First-principles data

Task: estimate the WC result for a Sb dopant on a Cd site (site 2 of 2) in GaAlCdS4 (P2) (sublattice concentration 1/4) (remark: doubtful).
Answer: net μ_spin per cell 0.154 Bohr magnetons and max. atomic spin moment m_s 0.085 Bohr magnetons

Task: estimate the PBE+D3(BJ) result for a neutral P vacancy in chalcopyrite zinc germanium diphosphide (32-atom simulation cell) (remark: doubtful: the moment doesn't fit the electron count, so bands are partly filled on this k-mesh).
Answer: net μ_spin per cell 0.743 Bohr magnetons and max. atomic spin moment m_s 0.078 Bohr magnetons

Task: estimate the LDA result for a Bi dopant on a Sn site (site 2 of 2) in Sn2TiS3Se3 (P3m1) (sublattice concentration 1/8) (remark: doubtful).
Answer: net μ_spin per cell 0.371 Bohr magnetons and max. atomic spin moment m_s 0.043 Bohr magnetons

Q: What does SCAN give for a Sb dopant on a Ge site (site 2 of 2) in Ge5HfN8 (I-4) (sublattice concentration 1/10)?
A: The net μ_spin per cell is 0.925 Bohr magnetons and the max. atomic spin moment m_s is 0.185 Bohr magnetons.

Q: What does r2SCAN+D3(BJ)-ATM give for a neutral As vacancy (next to 1 Ga and 3 In) in ordered In0.75Ga0.25As (Amm2) (32-atom simulation cell) (remark: doubtful)?
A: The net μ_spin per cell is 0.259 Bohr magnetons and the max. atomic spin moment m_s is 0.022 Bohr magnetons.

Task: estimate the WC result for a neutral interstitial H atom in low cristobalite (silicon(IV) oxide) (24-atom simulation cell).
Answer: net μ_spin per cell 1 Bohr magnetons and max. atomic spin moment m_s 0.892 Bohr magnetons

Task: estimate the PBE result for a neutral O vacancy (site 1 of 12) in WO3 (P-1) (32-atom cell) (remark: doubtful: the moment doesn't fit the electron count, so bands are partly filled on this k-mesh).
Answer: net μ_spin per cell 0.666 Bohr magnetons and max. atomic spin moment m_s 0.171 Bohr magnetons

Q: What does PBE give for a neutral Zr vacancy in reidite (zirconium(IV) silicate) (I4_1/a) (24-atom simulation cell)?
A: The net μ_spin per cell is 3.999 Bohr magnetons and the max. atomic spin moment m_s is 0.465 Bohr magnetons.

Task: estimate the vdW-DF result for a neutral Au vacancy in AuAsO4 (C2/c) (36-atom simulation cell).
Answer: net μ_spin per cell 2.999 Bohr magnetons and max. atomic spin moment m_s 0.550 Bohr magnetons

Q: What does PBE+D3(BJ) give for an In dopant on a Ge site in magnesium metagermanate (MgGeO3) (C2/m) (with 25% indium)?
A: The net μ_spin per cell is 1 Bohr magnetons and the max. atomic spin moment m_s is 0.349 Bohr magnetons.

Task: estimate the AM05+U result for a Mn dopant on a Zn site (site 4 of 4) in Zn2CdO3 (Cm) (with 25% manganese).
Answer: net μ_spin per cell 4.98 Bohr magnetons and max. atomic spin moment m_s 4.525 Bohr magnetons

Q: What does PBEsol give for a B dopant on a C site in β-salt of tartar (C2/c) (with 8.33% boron)?
A: The net μ_spin per cell is 0.997 Bohr magnetons and the max. atomic spin moment m_s is 0.185 Bohr magnetons.

Q: What does PBEsol give for Y substituting for Hf (site 1 of 2) in Hf3ZrO8 (Amm2) (1 in 6)?
A: The net μ_spin per cell is 1 Bohr magnetons and the max. atomic spin moment m_s is 0.340 Bohr magnetons.

Q: What does PBE give for a neutral P vacancy (next to 3 Al and 1 Ga) in InGaAlP3 (P3m1) (36-atom cell) (remark: doubtful)?
A: The net μ_spin per cell is 0.334 Bohr magnetons and the max. atomic spin moment m_s is 0.022 Bohr magnetons.

Q: What does LDA give for a neutral F vacancy (3-fold site) in Y3SiF5 (P-62m) (27-atom cell) (remark: doubtful)?
A: The net μ_spin per cell is 0.333 Bohr magnetons and the max. atomic spin moment m_s is 0.116 Bohr magnetons.

Q: What does PBE+D3(BJ) give for a N dopant on an O site (site 2 of 5) in poitevinite (H2CuSO5) (with 5% nitrogen) (remark: doubtful)?
A: The net μ_spin per cell is 3.001 Bohr magnetons and the max. atomic spin moment m_s is 0.635 Bohr magnetons.

Q: What does r2SCAN give for an As dopant on an O site (site 3 of 6) in ordered Ta1.5Nb0.5O5 (Amm2) (sublattice concentration 1/20)?
A: The net μ_spin per cell is 1 Bohr magnetons and the max. atomic spin moment m_s is 0.388 Bohr magnetons.

Q: What does vdW-DF2 give for a neutral Cl vacancy in hexagonal caesium magnesium chloride (30-atom simulation cell) (remark: doubtful)?
A: The net μ_spin per cell is 0.000 Bohr magnetons and the max. atomic spin moment m_s is 0.000 Bohr magnetons.

Task: estimate the PBE result for Ga substituting for Ge (site 2 of 2) in HfZrGe2O8 (I-4) (1 in 4).
Answer: net μ_spin per cell 1 Bohr magnetons and max. atomic spin moment m_s 0.103 Bohr magnetons

Task: estimate the LDA result for a Nb dopant on a Zr site in monoclinic zirconium(IV) oxide (sublattice concentration 1/8).
Answer: net μ_spin per cell 1 Bohr magnetons and max. atomic spin moment m_s 0.553 Bohr magnetons

Task: estimate the PBEsol result for a Ge dopant on a Sb site in trigonal caesium antimony bromide (P-3m1) (sublattice concentration 1/4) (remark: doubtful: the moment doesn't fit the electron count, so bands are partly filled on this k-mesh).
Answer: net μ_spin per cell 0.556 Bohr magnetons and max. atomic spin moment m_s 0.107 Bohr magnetons

Task: estimate the LDA result for a neutral N vacancy (site 3 of 4) in trigermanium tetranitride (Ge3N4) (P31c) (28-atom simulation cell) (remark: doubtful).
Answer: net μ_spin per cell 0.298 Bohr magnetons and max. atomic spin moment m_s 0.024 Bohr magnetons

Task: estimate the PBE result for an Al dopant on a Hg site (next to 1 S and 3 Se) in Zn2HgS2Se (P3m1) (with 16.7% aluminum) (remark: doubtful: the moment doesn't fit the electron count, so bands are partly filled on this k-mesh).
Answer: net μ_spin per cell 0.517 Bohr magnetons and max. atomic spin moment m_s 0.025 Bohr magnetons

Q: What does PBEsol give for Sc substituting for Hf in anatase HfO2 (I41/amd) (1 in 10)?
A: The net μ_spin per cell is 1 Bohr magnetons and the max. atomic spin moment m_s is 0.076 Bohr magnetons.

Task: estimate the PBEsol result for a neutral In vacancy in AlGaIn2O6 (P-6m2) (30-atom simulation cell).
Answer: net μ_spin per cell 3 Bohr magnetons and max. atomic spin moment m_s 0.297 Bohr magnetons

Q: What does PBE give for a vanadium dopant on a Si site (site 2 of 2) in ZrSiC2 (P3m1) (sublattice concentration 1/8)?
A: The net μ_spin per cell is 0.999 Bohr magnetons and the max. atomic spin moment m_s is 0.116 Bohr magnetons.

Q: What does PBEsol give for a P dopant on an O site (site 5 of 6) in NbTaK2O6 (Pm) (with 16.7% phosphorus) (remark: doubtful: the moment doesn't fit the electron count, so bands are partly filled on this k-mesh)?
A: The net μ_spin per cell is 0.667 Bohr magnetons and the max. atomic spin moment m_s is 0.244 Bohr magnetons.

Q: What does PBEsol give for a neutral Al vacancy (site 2 of 2) in β-aluminium trifluoride (24-atom simulation cell)?
A: The net μ_spin per cell is 3 Bohr magnetons and the max. atomic spin moment m_s is 0.380 Bohr magnetons.

Q: What does revTPSS give for N substituting for C (next to 1 Al and 3 V) in AlVC2 (P63mc) (6.25% N) (remark: doubtful)?
A: The net μ_spin per cell is 0.193 Bohr magnetons and the max. atomic spin moment m_s is 0.055 Bohr magnetons.

Q: What does PBE give for Pb substituting for Sb (site 3 of 3) in BiSbTe2 (P3m1) (1 in 9) (remark: doubtful)?
A: The net μ_spin per cell is 0.429 Bohr magnetons and the max. atomic spin moment m_s is 0.040 Bohr magnetons.

Task: estimate the AM05 result for a neutral Ba vacancy in rhombohedral barium metatitanate (35-atom simulation cell).
Answer: net μ_spin per cell 1.998 Bohr magnetons and max. atomic spin moment m_s 0.121 Bohr magnetons

Task: estimate the PBEsol result for a Ga dopant on a Ti site (site 1 of 2) in Ti2NiMnO6 (R3) (sublattice concentration 1/8) (remark: not the ground state).
Answer: net μ_spin per cell 26.92 Bohr magnetons and max. atomic spin moment m_s 4.186 Bohr magnetons